Simulation summary

Crystal	Space group	measured	Theory	Remark	Result
cubic ZrO2	Fm-3m	zone-centre TO phonon 354 cm⁻¹ (fluorite)	r²SCAN+D4	-	TO phonon at Γ 248 cm⁻¹
MgFe$_{2}$O$_{4}$	No. 74	-	r²SCAN+U	the highest polar mode's	TO phonon at Γ 683 cm⁻¹
rocksalt NaBr	-	zone-centre TO phonon 135 cm⁻¹ (far-infrared spectroscopy)	HSE06	-	TO phonon at Γ 126 cm⁻¹
monazite-type LaVO$_{4}$	-	-	PBE0	the highest polar mode's	TO phonon at Γ 910 cm⁻¹
zincblende GaSb	No. 216	zone-centre TO phonon 28.15 meV (polycrystal, 300 K, infrared reflectivity)	r2SCAN	-	TO phonon at Γ 223 cm⁻¹
pyrophanite (MnTiO$_{3}$)	-	-	HSE06	the highest polar mode's	TO phonon at Γ 699 cm⁻¹
geikielite (MgTiO$_{3}$)	No. 148	-	r²SCANh	the highest polar mode's	TO phonon at Γ 728 cm⁻¹
rock-salt LiCl	Fm-3m	zone-centre TO phonon 191 cm⁻¹ (infrared reflectivity oscillator fit)	HSE06	-	TO phonon at Γ 175 cm⁻¹
zincblende BN	-	zone-centre TO phonon 1056 cm⁻¹ (cubic, polycrystal, 300 K, Raman)	PBE+D3	-	TO phonon at Γ 1046 cm⁻¹
δ-TiN	-	-	LAK	-	TO phonon at Γ 523 cm⁻¹
zincblende GaAs	-	zone-centre TO phonon 269 cm⁻¹ (300 K, Raman)	HSE06+D3	-	TO phonon at Γ 280 cm⁻¹
rock-salt YbS	Fm-3m	zone-centre TO phonon 195 cm⁻¹ (300 K)	BEEF-vdW	-	TO phonon at Γ 194 cm⁻¹
gray tin (Sn)	-	zone-centre TO phonon 196 cm⁻¹ (α (diamond structure), 298 K, degenerate with LO), zone-centre LO phonon 197 cm⁻¹ (α-Sn, diamond structure, degenerate with TO)	HSE06	-	TO phonon at Γ 194 cm⁻¹; LO phonon at Γ 194 cm⁻¹
rocksalt SrO	-	zone-centre TO phonon 227 cm⁻¹	optB88-vdW	-	TO phonon at Γ 213 cm⁻¹
cubic spinel ZnGa$_{2}$O$_{4}$	-	-	PBEsol	the highest polar mode's	TO phonon at Γ 542 cm⁻¹
B1 LiBr	-	zone-centre TO phonon 170.9 cm⁻¹ (300 K)	HSE06	-	TO phonon at Γ 143 cm⁻¹